DFT results

formula	system	functional	remark	result
aqueous cleavage of the Zn-O bond of Zn(OH)(H2O)2-OGa(OH)2(H2O) (a cluster model of an oxide of In, Ga, Zn or Sn, such as IGZO or ITO) by H2O2 (keeping its O-O bond)	3 added explicit waters, c(etchant) = 1 mol/L, via initial addition of the new group to the metal	LC-ωPBE-D3(BJ)/SMD//B3LYP-D4	this method missed its lab check; the change with temperature is unreliable; the metal has fewer neighbors than in many solids, so may react far more easily than its film; the metal may hold too few waters; ωB97M-V's barriers on metals are below measured ones; forms with a further bridge, which can be much lower, were left out	log₁₀(k_TST/s⁻¹) per bond (80 °C, [etchant] = 1 M) 8.5
Si–N bond-breaking reaction between H3PO4 and Si(NH2)2F-NHSiH3 (silicon nitride in the cluster approximation) under aqueous conditions	extra explicit waters: 3, etchant: 1 M, mechanism: associative	PBE0-D3(BJ)/SMD//B3LYP-D4	this method missed its lab check; the change with temperature is unreliable; probably overstates the barrier, as another protonated group would leave first; ωB97M-V's Si-N barriers are far below those from measured etch rates	log₁₀(k_TST/s⁻¹) per bond (80 °C, [etchant] = 1 M) 8.5; log₁₀(k_TST/s⁻¹) per bond (160 °C, [etchant] = 1 M) 9.0
aqueous cleavage of the Si-O bond of Si(CH3)3-OSi(OH)3 (a cluster model of a silylated oxide or low-k film) by acetic acid	extra explicit waters: 3, etchant: 1 M, mechanism: associative	ωB97M-V/C-PCM//B3LYP-D4	this method missed its lab check; the change with temperature is unreliable	log₁₀(k_TST/s⁻¹) per bond (80 °C, [etchant] = 1 M) -9.6
the aqueous cleavage of the Si-H bond of Si(OSiH3)3-H (a cluster model of silicon's native oxide) by HF2⁻	3 further explicit waters, etchant at 1 mol/L, associative path	LC-ωPBE-D3(BJ)/SMD//B3LYP-D4	this method missed its lab check; the change with temperature is unreliable	log₁₀(k_TST/s⁻¹) per bond (80 °C, [etchant] = 1 M) -2.4
the aqueous cleavage of the Ge-H bond of Ge(SiH3)2(OH)-H (a cluster model of SiGe) by F⁻	3 further explicit waters, etchant at 1 mol/L, associative path	PBE0-D3(BJ)/SMD//B3LYP-D4	this method missed its lab check; the change with temperature is unreliable; ωB97M-V's barriers for Ge and SiGe are far above those from measured etch rates	log₁₀(k_TST/s⁻¹) per bond (80 °C, [etchant] = 1 M) -9.1
aqueous cleavage of the Ge-Ge bond of Ge(GeH3)(OH)2-GeH3 (a cluster model of germanium) by two HF	3 more waters included explicitly, 1 mol dm⁻³ etchant with its components already associated, proceeds associatively	PBE0-D3(BJ)/SMD//B3LYP-D4	this method missed its lab check; the change with temperature is unreliable; a lower path may exist; ωB97M-V's barriers for Ge and SiGe are far above those from measured etch rates	lg(k/s⁻¹) per bond from Eyring theory at 80 °C and c(preassociated etchant) = 1 mol/L -10.2
wet-etch step in which aqueous HF2⁻ breaks the Ge-Si bond of the SiGe cluster model Ge(SiH3)(OH)2-SiH3	with 4 extra water molecules treated explicitly, 1 mol L⁻¹ etchant, direct pathway involving no adduct	r2SCAN-D4/SMD//B3LYP-D4	this method missed its lab check; the change with temperature is unreliable; ωB97M-V's barriers for Ge and SiGe are far above those from measured etch rates	log₁₀(k_TST/s⁻¹) per bond (80 °C, [etchant] = 1 M) -7.3
ethylenediamine-assisted hydrolysis of the Si–N bond in the silicon nitride cluster model Si(NHSiH3)2(OH)-NHSiH3 in aqueous solution	extra explicit waters: 3, etchant: 1 M, mechanism: associative	r2SCAN-D4/SMD//B3LYP-D4	this method missed its lab check; the change with temperature is unreliable; ωB97M-V's Si-N barriers are far below those from measured etch rates	log₁₀(k_TST/s⁻¹) per bond (80 °C, [etchant] = 1 M) 2.3
wet-etch step in which aqueous OH⁻ breaks the Si-O bond of the SiO2 cluster model Si(OH)3-OSi(OH)3	extra explicit waters: 2, etchant: 1 M, mechanism: associative	DLPNO-CCSD(T)/CBS//B3LYP-D4 plus ωB97M-V/SMD solvation	this method missed its lab check; the change with temperature is unreliable	log₁₀(k_TST/s⁻¹) per bond (80 °C, [etchant] = 1 M) 5.6
Si–Si bond scission by aqueous OH⁻ in Si(GeH3)(SiH3)(OH)-SiH3 (SiGe cluster model)	extra explicit waters: 3, etchant: 1 M, mechanism: associative	LC-ωPBE-D3(BJ)/SMD//B3LYP-D4	this method missed its lab check; the change with temperature is unreliable	log₁₀(k_TST/s⁻¹) per bond (80 °C, [etchant] = 1 M) 3.5
aqueous cleavage of the Si-Si bond of SiH-Si across the dimer of a nine-atom cage cut from Si(100) and capped with H (a cluster model of silicon) by HF	with 3 extra water molecules treated explicitly, 1 mol L⁻¹ etchant, direct pathway involving no adduct	PBE0-D3(BJ)/SMD//B3LYP-D4	this method missed its lab check; the change with temperature is unreliable; rough, as its top isn't a saddle	log₁₀(k_TST/s⁻¹) per bond (80 °C, [etchant] = 1 M) -3.7
the aqueous oxidation of the Si-Si bond of Si(OH)F2-SiH3 (a cluster model of silicon) by HO2⁻	3 further explicit waters, etchant at 1 mol/L, multistep oxidation	PBE0-D3(BJ)/SMD//B3LYP-D4	this method missed its lab check; the change with temperature is unreliable	log₁₀(k_TST/s⁻¹) per bond (80 °C, [etchant] = 1 M) 7.7
the aqueous cleavage of the Si-H bond of Si(SiH3)(PH2)(OH)-H (a cluster model of silicon with phosphorus) by HF2⁻	3 further explicit waters, etchant at 1 mol/L, associative path	DLPNO-CCSD(T)/CBS//B3LYP-D4 plus ωB97M-V/SMD solvation	this method missed its lab check; the change with temperature is unreliable	log₁₀(k_TST/s⁻¹) per bond (80 °C, [etchant] = 1 M) 1.9
the aqueous cleavage of the Si-H bond of Si(OSiH3)3-H (a cluster model of silicon's native oxide) by water (helped by ethylenediamine)	3 further explicit waters, etchant at 1 mol/L, associative path	PBE0-D3(BJ)/SMD//B3LYP-D4	this method missed its lab check; the change with temperature is unreliable	log₁₀(k_TST/s⁻¹) per bond (80 °C, [etchant] = 1 M) 2.5
the aqueous cleavage of the W-O bond of WO2(OH)-OWO2OH (a cluster model of WO3) by HBr	3 further explicit waters, etchant at 1 mol/L, its parts already together, a path on which the metal first binds the new group	PBE0-D3(BJ)/SMD//B3LYP-D4	this method missed its lab check; the change with temperature is unreliable; the metal has fewer neighbors than in many solids, so may react far more easily than its film; the metal may hold too few waters; ωB97M-V's barriers on metals are below measured ones; forms with a further bridge, which can be much lower, were left out	lg(k/s⁻¹) per bond from Eyring theory at 80 °C and c(preassociated etchant) = 1 mol/L 3.7
water-induced Sc–O bond scission in aqueous ScF2(H2O)-OSc(OH)2(H2O) (a molecular model of Sc2O3)	+3 explicit H2O, pure H2O, hydrolysis	LC-ωPBE-D3(BJ)/SMD//B3LYP-D4	this method missed its lab check; the change with temperature is unreliable; the metal has fewer neighbors than in many solids, so may react far more easily than its film; the metal may hold too few waters; ωB97M-V's barriers on metals are below measured ones; forms with a further bridge, which can be much lower, were left out	log10 of the Eyring rate constant per bond (s⁻¹) in pure water at 80 °C 4.9; log10 of the Eyring rate constant per bond (s⁻¹) in pure water at 160 °C 6.2
acid-hydrolytic rupture of the Si–N linkage of Si(NH2)3-NHSi(NH2)3 (a molecular model of silicon nitride) by H3O⁺ in aqueous media	extra explicit waters: 3, etchant: 1 M, mechanism: associative	LC-ωPBE-D3(BJ)/SMD//B3LYP-D4	this method missed its lab check; the change with temperature is unreliable; probably overstates the barrier, as another protonated group would leave first; another path, with a much lower barrier, may be taken instead; ωB97M-V's Si-N barriers are far below those from measured etch rates	log₁₀(k_TST/s⁻¹) per bond (80 °C, [etchant] = 1 M) 4.7; log₁₀(k_TST/s⁻¹) per bond (160 °C, [etchant] = 1 M) 6.3
aqueous-phase rupture of the Nb–N linkage in NbO(OH)2-NHNbO(OH)2, a molecular model of surface-oxidised niobium nitride, by H2O2 whose O–O bond stays unbroken	3 added explicit waters, c(etchant) = 1 mol/L, via initial addition of the new group to the metal	PBE0-D3(BJ)/SMD//B3LYP-D4	this method missed its lab check; the change with temperature is unreliable; rough, as its top isn't a saddle; the metal has fewer neighbors than in many solids, so may react far more easily than its film; the metal may hold too few waters; ωB97M-V's barriers on metals are below measured ones; forms with a further bridge, which can be much lower, were left out	log₁₀(k_TST/s⁻¹) per bond (80 °C, [etchant] = 1 M) 8.5
aqueous cleavage of the Si-B bond of SiH2(OH)-BH3⁻ (a cluster model of boron-doped silicon) by water	extra explicit H2O: 3, medium: pure water, mechanism: direct with no adduct	LC-ωPBE-D3(BJ)/SMD//B3LYP-D4	this method missed its lab check; the change with temperature is unreliable	log10 of the Eyring rate constant per bond (s⁻¹) in pure water at 80 °C -9.1; log10 of the Eyring rate constant per bond (s⁻¹) in pure water at 160 °C -6.5
the aqueous cleavage of the Si-O bond of Si(OSiH3)2F-OSiH3 (a cluster model of SiO2) by water (helped by H2SO4)	3 further explicit waters, etchant at 1 mol/L, its parts already together, associative path	PBE0-D3(BJ)/SMD//B3LYP-D4	this method missed its lab check; the change with temperature is unreliable	lg(k/s⁻¹) per bond from Eyring theory at 80 °C and c(preassociated etchant) = 1 mol/L 0.1; lg(k/s⁻¹) per bond from Eyring theory at 160 °C and c(preassociated etchant) = 1 mol/L 0.5
aqueous cleavage of the Si-O bond of SiF-O at a corner of the cage Si4O6, whose other corners bear H (a cluster model of SiO2) by HF with H3O⁺	3 more waters included explicitly, 1 mol dm⁻³ etchant with its components already associated, proceeds associatively	r2SCAN-D4/SMD//B3LYP-D4	this method missed its lab check; the change with temperature is unreliable	lg(k/s⁻¹) per bond from Eyring theory at 80 °C and c(preassociated etchant) = 1 mol/L 4.9
wet-chemical oxidation of the Si-H bond in SiH2F-H with an aqueous H2O2 solution	stepwise oxidative pathway, 1 M etchant, 3 added explicit waters	r2SCAN-D4/SMD//B3LYP-D4	this method missed its lab check; the change with temperature is unreliable	log₁₀(k_TST/s⁻¹) per bond (80 °C, [etchant] = 1 M) 3.1
Si–O bond cleavage in Si(OH)F2-OSiH3 (a cluster model of SiO2) by H2SO4 in aqueous solution	3 more waters included explicitly, 1 mol dm⁻³ etchant with its components already associated, proceeds associatively	PBE0-D3(BJ)/SMD//B3LYP-D4	this method missed its lab check; the change with temperature is unreliable	lg(k/s⁻¹) per bond from Eyring theory at 80 °C and c(preassociated etchant) = 1 mol/L 0.4; lg(k/s⁻¹) per bond from Eyring theory at 160 °C and c(preassociated etchant) = 1 mol/L 0.9
aqueous cleavage of the Si-Si bond of SiH2-SiH2 in the ring SiH2(SiH2)5 (a cluster model of amorphous silicon) by water	associative reaction in pure water with 3 more waters included explicitly	LC-ωPBE-D3(BJ)/SMD//B3LYP-D4	this method missed its lab check; the change with temperature is unreliable	log10 of the Eyring rate constant per bond (s⁻¹) in pure water at 80 °C -9.1; log10 of the Eyring rate constant per bond (s⁻¹) in pure water at 160 °C -6.6
the aqueous cleavage of the Si-O bond of SiF3-OB(OH)3⁻ (a cluster model of borosilicate glass) by HF2⁻	3 further explicit waters, etchant at 1 mol/L, associative path	r2SCAN-D4/SMD//B3LYP-D4	this method missed its lab check; the change with temperature is unreliable; continuum solvation is poor at so high a charge	log₁₀(k_TST/s⁻¹) per bond (80 °C, [etchant] = 1 M) 7.9
aqueous cleavage of the Si-O bond of Si(OPO(OH)2)(OSiH3)2-OSiH3 (a cluster model of SiO2) by HF	extra explicit waters: 3, etchant: 1 M, mechanism: associative	LC-ωPBE-D3(BJ)/SMD//B3LYP-D4	this method missed its lab check; the change with temperature is unreliable	log₁₀(k_TST/s⁻¹) per bond (80 °C, [etchant] = 1 M) 5.9
In–P bond cleavage in In(OH)2(H2O)-PH2 (a cluster model of InP) by H2SO4 in aqueous solution	1 M pre-complexed etchant, +3 explicit H2O, new metal-ligand bond forms first	ωB97M-V/C-PCM//B3LYP-D4	this method missed its lab check; the change with temperature is unreliable; the metal has fewer neighbors than in many solids, so may react far more easily than its film; the metal may hold too few waters; ωB97M-V's barriers on metals are below measured ones	lg(k/s⁻¹) per bond from Eyring theory at 80 °C and c(preassociated etchant) = 1 mol/L 1.4; lg(k/s⁻¹) per bond from Eyring theory at 160 °C and c(preassociated etchant) = 1 mol/L 3.8
aqueous reaction of the F⁻ ion with SiF3-OB(OH)2 (a cluster representing borosilicate glass) that breaks the Si-O bond	extra explicit waters: 3, etchant: 1 M, mechanism: associative	PBE0-D3(BJ)/SMD//B3LYP-D4	this method missed its lab check; the change with temperature is unreliable	log₁₀(k_TST/s⁻¹) per bond (80 °C, [etchant] = 1 M) 7.2
wet-etch step in which aqueous HF2⁻ breaks the W-O bond of the WO3 cluster model WO2(OH)-OWO2OH	3 added explicit waters, c(etchant) = 1 mol/L, via initial addition of the new group to the metal	ωB97M-V/C-PCM//B3LYP-D4	this method missed its lab check; the change with temperature is unreliable; rough, as its top isn't a saddle; the metal has fewer neighbors than in many solids, so may react far more easily than its film; the metal may hold too few waters; ωB97M-V's barriers on metals are below measured ones; forms with a further bridge, which can be much lower, were left out	log₁₀(k_TST/s⁻¹) per bond (80 °C, [etchant] = 1 M) 5.2
Si–O bond cleavage in Si(OH)2F-OSi(OH)3 (a cluster model of SiO2) by HF in aqueous solution	extra explicit waters: 3, etchant: 1 M, mechanism: associative	PBE0-D3(BJ)/SMD//B3LYP-D4	this method missed its lab check; the change with temperature is unreliable	log₁₀(k_TST/s⁻¹) per bond (80 °C, [etchant] = 1 M) 5.0
aqueous cleavage of the Si-O bond of Si(OH)-O at a corner of the cage Si4O6, whose other corners bear H (a cluster model of SiO2) by HF	extra explicit waters: 3, etchant: 1 M, mechanism: associative	r2SCAN-D4/SMD//B3LYP-D4	this method missed its lab check; the change with temperature is unreliable	log₁₀(k_TST/s⁻¹) per bond (80 °C, [etchant] = 1 M) 5.6
the aqueous cleavage of the Sn-O bond of Sn(OH)3-OGa(OH)2(H2O) (a cluster model of an oxide of In, Ga, Zn or Sn, such as IGZO or ITO) by HF with H3O⁺	3 further explicit waters, etchant at 1 mol/L, its parts already together, a path on which the metal first binds the new group	r2SCAN-D4/SMD//B3LYP-D4	this method missed its lab check; the change with temperature is unreliable; the metal has fewer neighbors than in many solids, so may react far more easily than its film; the metal may hold too few waters; ωB97M-V's barriers on metals are below measured ones; forms with a further bridge, which can be much lower, were left out	lg(k/s⁻¹) per bond from Eyring theory at 80 °C and c(preassociated etchant) = 1 mol/L 5.0